Simulation summary

Crystal; System; Theory; Remark; 298 K enthalpy referenced to the isolated reactants [kJ mol⁻¹]
prereaction complex for gas-phase formation of MoHBr(CO)5 from Mo(CO)5 and HBr by oxidative addition (OA); 2S+1 = 1; PW6B95-D3(BJ)//ωB97X-D3(BJ); not checked against measurements; -58.8
the reactant complex of the gas-phase ligand exchange Sn(N(CH3)2)4 + BH3 → SnH(N(CH3)2)3 + BH2N(CH3)2; singlet; r2SCAN-D4//ωB97X-D3(BJ); not checked against measurements; -170.4
product complex of the gas-phase reaction MoH2Cp2 + Si(NH2)4 → MoH2(NH2)Cp + Si(NH2)3(cyclo[CHCHCHCHCH]); "singlet; second reactant: a molecular model of an amino group; surface modeled: silicon nitride"; PBE0-D3(BJ)//ωB97X-D3(BJ); not checked against measurements; 172.7
the reactant complex of the gas-phase protolysis Hf(OH)2Cl2 + H2O → Hf(OH)3Cl + HCl; singlet; PBE0-D3(BJ)//ωB97X-D3(BJ); not checked against measurements; -58.4
intermediate of the gas-phase ligand exchange Ni(acac)2 + SiCl4 → Ni(acac)Cl + SiCl3OC(CH3)(CHC(CH3)(O)); "triplet, with both the old and the new bonds; acac: acetylacetonate"; ωB97M-V//ωB97X-D3(BJ); "not checked against measurements; a ground state's spin is unsure"; -35.9
reactant complex (RC) of the protolysis MoCl5(g) + CH3CH2OH(g) → Mo(CH3CH2O)Cl4(g) + HCl(g); multiplicity = 2; r2SCAN-D4//ωB97X-D3(BJ); not checked against measurements; -71.1
the reactant complex of the gas-phase ligand exchange W(CH3)F5 + Al(CH3)3 → W(CH3)2F4 + Al(CH3)2F; singlet; ωB97M-V//ωB97X-D3(BJ); not checked against measurements; -29.4
reactant complex of the gas-phase ligand exchange Co(tmeda)Cl2 + AlH(CH3)2 → CoH(tmeda)Cl + Al(CH3)2Cl; "quartet; tmeda: tetramethylethylenediamine"; PBE0-D3(BJ)//ωB97X-D3(BJ); not checked against measurements; -95.0
gas-phase Ni(acac)2···HN(CH3)2 reactant complex for protolysis to Ni(N(CH3)2)(acac) + acetylacetone; "triplet; Hacac: acetylacetone (enol), acac: acetylacetonate"; PW6B95-D3(BJ)//ωB97X-D3(BJ) (ωB97X-V for some structures); "not checked against measurements; a ground state's spin is unsure"; -87.4
product complex of the gas-phase abstraction Ti(CH3CH(CH3)O)4 + OH → Ti(CH3CH(CH2)O)(CH3CH(CH3)O)3 + H2O; multiplicity = 2; PW6B95-D3(BJ)//ωB97X-D3(BJ); not checked against measurements; -84.4
prereaction complex for gas-phase formation of NiH(SiHCl2)Cl2 from NiCl2 and SiH2Cl2 by oxidative addition (OA); S = 1; PBE0-D3(BJ)//ωB97X-D3(BJ); not checked against measurements; -42.0
product complex for the gas-phase ligand-exchange reaction SiF3CH2CH3 + Zn(C2H5)2 → SiF2(CH2CH3)2 + Zn(C2H5)F; 2S+1 = 1; PW6B95-D3(BJ)//ωB97X-D3(BJ); not checked against measurements; -5.3
reactant complex of the gas-phase ligand exchange Co(Me-amd)2 + Zn(C2H5)2 → Co(Me-amd)(C2H5) + Zn(Me-amd)(C2H5); "quartet; Me-amd: N,N'-dimethylacetamidinate"; r2SCAN-D4//ωB97X-D3(BJ); not checked against measurements; -59.3
the product complex of the gas-phase protolysis MoCl4F + HF → MoCl3F2 + HCl; doublet; ωB97M-V//ωB97X-D3(BJ); not checked against measurements; -40.8
product complex for the gas-phase ligand-exchange reaction Pt(CH2CHCH2)2 + SiCl(CH3)3 → Pt(CH2CHCH2)Cl + Si(CH2CHCH2)(CH3)3; 2S+1 = 1; ωB97M-V//ωB97X-D3(BJ); not checked against measurements; -14.1
intermediate in the gas-phase ligand-exchange reaction SnCl2 + SiF4 → SnClF + SiClF3; 2S+1 = 1, both reactant-side and product-side bonds present; ωB97M-V//ωB97X-D3(BJ); not checked against measurements; 47.1